Computed values

When the layered LiMoO2(11-20) surface (R-3m, no. 166) (film thickness 4.1 Å) is calculated with revPBE, the work function is 2.66 eV.

We ran DFT-PBEsol on the L12 LaTl3(111) surface (Pm-3m, no. 221) (film thickness 5.5 Å) and found that its work function is 3.42 eV.

When the C40 tantalum disilicide(0001) surface (film thickness 10.9 Å) is calculated with DFT (LDA), the work function is 4.57 eV. When TaSi2 (P6222) is measured, the work function is 4.71 eV (298 K).

When the (11-20) surface of RhCo (R-3m) (7.9 Å film) is calculated with DFT-PBE, the work function is 4.39 eV.

When the monoclinic PtNiAl2(100) surface (P2_1, no. 4) (film thickness 9.5 Å) is calculated with DFT-r2SCAN, the work function is 4.56 eV.

We ran PBE+D3(BJ) on a 2D slab of rhombohedral Ge2MoCrTe6 (R3, no. 146) (layer count 2) and found that its work function is 4.83 eV.

When the (110) surface of Ni3Ga2Sb2 (C2/m) (10.9 Å film) is calculated with DFT-PBE, the work function is 4.43 eV.

When the monoclinic NiAl5(100) surface (C2/m, no. 12) (film thickness 13.3 Å) is calculated with DFT-r2SCAN, the work function is 4.15 eV.

We ran DFT (LDA) on the orthorhombic MgCdZn2O4(010) surface (Amm2, no. 38) (film thickness 11.8 Å) and found that its work function is 5.83 eV.

When a sheet of HfTiV2O8 is calculated with RPBE, the work function is 6.13 eV.

When a 2D slab of monoclinic GaNbS2Se2 (Pm, no. 6) (layer count 2) is calculated with DFT (LDA) (remark: doubtful), the work function is 5.60 eV.

We ran DFT-PBEsol on the tetragonal CoAgAl2(110) surface (P4/mmm, no. 123) (film thickness 6.1 Å) and found that its work function is 4.78 eV.

When the (10-10) surface of hcp Fe (P63/mmc) (17.0 Å film) is calculated with DFT-PBE (remark: doubtful), the work function is 4.83 eV. When Fe (α) is measured, the work function is 4.5 eV (Richardson value, thermionic emission).

When the hexagonal LiAg3(10-10) surface (P6_3/mmc, no. 194) (film thickness 9.8 Å) is calculated with DFT-PBE, the work function is 4.17 eV.

When the tetragonal VCr2O6(001) surface (P4_2/mnm, no. 136) (film thickness 17.1 Å) is calculated with rSCAN, the work function is 4.75 eV.

We ran DFT-PBE on a (11-20) slab of hexagonal manganese diboride (MnB2) (P6/mmm, no. 191) (film thickness 6.0 Å) (remark: not the ground state) and found that its work function is 5.56 eV. Measurements on MnB2 (P6/mmm) find a work function of 4.14 eV (probably effective work function, thermionic emission).

When a sheet of NbMoS4 (Cm) (1 layer) is calculated with PBE+D3(BJ), the work function is 5.98 eV.

When a P substitutional on Se in a sheet of molybdenum diselenide (MoSe2) (x_P = 12.5%) is calculated with DFT-PBE, the work function is 5.32 eV.

When the half-Heusler zirconium nickel tin(110) surface (film thickness 10.7 Å) is calculated with DFT-PBEsol, the work function is 4.08 eV.

When the orthorhombic HfTiSi4(010) surface (Amm2, no. 38) (film thickness 7.2 Å) is calculated with DFT-PBEsol, the work function is 4.35 eV.

When the α-manganese telluride(11-20) surface (P6_3/mmc, no. 194) (film thickness 8.4 Å) is calculated with DFT-PBEsol (remark: not the ground state), the work function is 4.66 eV. As measured, MnTe (P63/mmc) has a work function of 5.14 eV (film, UPS).

We ran DFT-PBE on the tetragonal Co2GaAl(110) surface (P4/mmm, no. 123) (film thickness 6.1 Å) and found that its work function is 4.80 eV.

When the tetragonal BaRhAgAs2(100) surface (I-4m2, no. 119) (film thickness 8.9 Å) is calculated with DFT-PBEsol, the work function is 3.94 eV.

When the orthorhombic Ni2InSb(100) surface (Pmn2_1, no. 31) (film thickness 5.7 Å) is calculated with DFT-PBEsol, the work function is 4.60 eV.